Q: What does r²SCAN+rVV10 give for monoclinic C12H28Cd3N30O2 [C2]?
A: The energy above hull is 77 meV/atom, the cohesive energy is 4.36 eV/atom and the density is 2.38 g/cm³.